Simulation summary

At the r2SCAN+rVV10 level, Cs2Zn3S4 (space group C222) (anion: S) shows a reaction energy for hydrolysis to H2S of 0.31 eV per H₂O. At the r2SCAN+rVV10 level, KBiHfS4 (potassium bismuth hafnium sulfide) (space group Pmma) (anion: S) shows a reaction energy for hydrolysis to H2S of -0.83 eV per H₂O.